{"formula": "Y2Ag2Te", "sg": "P-6m2", "case": "at the lattice parameters of Y2Cu2Te", "xc": "r2SCAN", "remark": "without LO-TO splitting", "top zone-centre optical mode [cm^-1]": 333}
{"formula": "K2ZnZrS4", "sg": "P2/m", "xc": "LDA", "remark": "without LO-TO splitting", "top zone-centre optical mode [cm^-1]": 336}